First-principles data

Calculations on rhombohedral Sc₈As₃PTe₃ (R-3m, rhombohedral) with r²SCAN+SOC yield an average DOS within approximately ±0.4 eV of the Fermi level of 0.540 states/eV per atom. Calculations on Ga substituting for B in VW2B2 (P4/mbm) (1 in 12) with r²SCAN+SOC yield an average DOS within approximately ±0.4 eV of the Fermi level of 0.428 states/eV per atom. With r²SCAN, we obtain for an O-for-N substitution (ON) in trigonal Ti₃CAsN (P-3m1, trigonal) (1 in 8) an average DOS within approximately ±0.4 eV of the Fermi level of 0.395 states/eV per atom. With GGA-PBEsol, we obtain for a neutral In antisite on the Zr site (InZr) (13-fold site) in monoclinic MgZr₃Pt₂PdIn₂ (Cm, monoclinic) (27-atom cell) an average DOS within approximately ±0.4 eV of the Fermi level of 0.533 states/eV per atom. Calculations on a neutral N vacancy (site 2 of 2) in Hf5TiC2N4 (P-3m1) (36-atom cell) with r²SCAN+SOC yield an average DOS within approximately ±0.4 eV of the Fermi level of 0.262 states/eV per atom. With HSE06, we obtain for orthorhombic zirconium vanadium tungsten nitride ZrV₂WN₂ (Pmma, orthorhombic) an average DOS within approximately ±0.4 eV of the Fermi level of 0.362 states/eV per atom. With OFR2, we obtain for Sb substituting for Sn in RhSn2 (Fm-3m) (1 in 16) an average DOS within approximately ±0.4 eV of the Fermi level of 0.372 states/eV per atom. Calculations on a vanadium-for-Nb substitution (site 1 of 2) in orthorhombic TiNb₃Mo₄ intermetallic (Pmmm, orthorhombic) (1 in 12) with r²SCAN yield an average DOS within approximately ±0.4 eV of the Fermi level of 0.949 states/eV per atom. With GGA-PBEsol, we obtain for an As-for-Si substitution (AsSi) (12-fold site) in trigonal titanium silicide Ti₁₀Si₇ (P-31m, trigonal) (1 in 14) an average DOS within approximately ±0.4 eV of the Fermi level of 0.692 states/eV per atom. Calculations on a Ge-for-Sn substitution (GeSn) in cubic IrSn₂ intermetallic (Fm-3m, cubic) (12.5% Ge) with HSE06 yield an average DOS within approximately ±0.4 eV of the Fermi level of 0.385 states/eV per atom. With HSE06, we obtain for a neutral Al vacancy in AgAl (P-3) (36-atom cell) an average DOS within approximately ±0.4 eV of the Fermi level of 0.221 states/eV per atom. Calculations on tetragonal IrCoAl₂ intermetallic (P4/mmm, tetragonal) with BEEF-vdW yield an average DOS within approximately ±0.4 eV of the Fermi level of 0.319 states/eV per atom, a spin polarization around the Fermi energy of 15.53 % and a largest on-site spin moment of 0.498 μB. Calculations on a Ti-for-Ca substitution (TiCa) in rhombohedral BaCa₂Mg₉ intermetallic (R-3m, rhombohedral) (25% Ti) with LDA yield an average DOS within approximately ±0.4 eV of the Fermi level of 0.732 states/eV per atom, a spin polarization around the Fermi energy of 10.85 %, a M_tot per cell of 2.658 μB and a largest on-site spin moment of 1.922 μB. With r²SCAN, we obtain for a neutral C monovacancy (VC) in tetragonal lanthanum ruthenium zinc carbide LaRu₂Zn₂C (P4/mmm, tetragonal) (24-atom cell) an average DOS within approximately ±0.4 eV of the Fermi level of 0.637 states/eV per atom. With GGA-PBEsol, we obtain for a Cd-for-Ga substitution (CdGa) (site 1 of 2) in trigonal Mg₂Ga intermetallic (P31c, trigonal) (1 in 18) an average DOS within approximately ±0.4 eV of the Fermi level of 0.348 states/eV per atom. Calculations on trigonal Hf₄VS₉Te (P3m1, trigonal) with rVV10 yield an average DOS within approximately ±0.4 eV of the Fermi level of 0.264 states/eV per atom, a spin polarization around the Fermi energy of 48.78 % and a largest on-site spin moment of 1.238 μB. Calculations on a neutral Sb antisite on the Sn site (SbSn) in orthorhombic MnSn₂SbO₈ (Cmmm, orthorhombic) (24-atom cell) with HSE06 yield an average DOS within approximately ±0.4 eV of the Fermi level of 0.063 states/eV per atom, a spin polarization around the Fermi energy of 97.12 %, a M_tot per cell of 8.997 μB and a largest on-site spin moment of 4.034 μB. Calculations on hexagonal Hf₆CoZn₂ intermetallic (P-62m, hexagonal) with HSE06 yield an average DOS within approximately ±0.4 eV of the Fermi level of 0.822 states/eV per atom. With HSE06, we obtain for ScTe (P63/mmc) an average DOS within approximately ±0.4 eV of the Fermi level of 0.481 states/eV per atom. With GGA-PBEsol, we obtain for trigonal ordered Zr₀.₅Ti₀.₅N (P3m1, trigonal) an average DOS within approximately ±0.4 eV of the Fermi level of 0.359 states/eV per atom. With HSE12s, we obtain for tetragonal Pd₉AuSn₂ intermetallic (P4/mmm, tetragonal) an average DOS within approximately ±0.4 eV of the Fermi level of 0.479 states/eV per atom. Calculations on Ni substituting for Au in Rh3AuZn4 (Pmmm) (1 in 4) with r²SCAN+rVV10 yield an average DOS within approximately ±0.4 eV of the Fermi level of 0.364 states/eV per atom. With BLYP, we obtain for monoclinic Au₃Zn₅Cu₃ intermetallic (Cm, monoclinic) an average DOS within approximately ±0.4 eV of the Fermi level of 0.254 states/eV per atom. Calculations on W substituting for In in Ni3In (Pm-3m) (1 in 8) with GGA-PBEsol yield an average DOS within approximately ±0.4 eV of the Fermi level of 1.083 states/eV per atom, a spin polarization around the Fermi energy of -11.56 %, a M_tot per cell of 2.22 μB and a largest on-site spin moment of 0.108 μB. Calculations on a Sn-for-Ga substitution (SnGa) (site 2 of 3) in hexagonal ordered SrGa₁.₅Al₀.₅ (P-6m2, hexagonal) (1 in 12) with BEEF-vdW yield an average DOS within approximately ±0.4 eV of the Fermi level of 0.432 states/eV per atom. With r²SCAN, we obtain for a B-for-C substitution (BC) (site 4 of 7) in monoclinic hafnium zirconium carbide Hf₄Zr₃C₇ (Cm, monoclinic) (1 in 21) an average DOS within approximately ±0.4 eV of the Fermi level of 0.153 states/eV per atom. With LDA, we obtain for V2MnPd8 (C2/m) an average DOS within approximately ±0.4 eV of the Fermi level of 0.991 states/eV per atom, a spin polarization around the Fermi energy of 9.96 % and a largest on-site spin moment of 3.971 μB. Calculations on HfZr2NbN4 (P2/m) with GGA-PBEsol yield an average DOS within approximately ±0.4 eV of the Fermi level of 0.361 states/eV per atom. With r²SCAN, we obtain for a neutral Mn monovacancy (VMn) (next to 4 Co and 4 Mn) in cubic Mn₂CoIn intermetallic (F-43m, cubic) (32-atom cell) (remark: doubtful: the run may have ended in a false, metastable or unconverged electronic or spin state) an average DOS within approximately ±0.4 eV of the Fermi level of 0.710 states/eV per atom, a spin polarization around the Fermi energy of -28.28 %, a M_tot per cell of 14.14 μB and a largest on-site spin moment of 4.073 μB. With vdW-DF3-opt1, we obtain for C15 NbCo₂ an average DOS within approximately ±0.4 eV of the Fermi level of 1.530 states/eV per atom. Calculations on Sn substituting for Si (site 3 of 5) in Ge2Si5C5 (P3m1) (1 in 20) with vdW-DF-cx yield an average DOS within approximately ±0.4 eV of the Fermi level of 0.119 states/eV per atom. With HSE06, we obtain for orthorhombic Ta₂AlRh₅ intermetallic (Fmm2, orthorhombic) (close pair) an average DOS within approximately ±0.4 eV of the Fermi level of 0.266 states/eV per atom.